Simulation summary

TiNi9Ge2 (P4/mmm, no. 123) was studied in DFT (r2SCAN), where its width of hyperbolic range equals 0.00 eV and its mean interband ε2 from 800 to 2500 nm equals 57.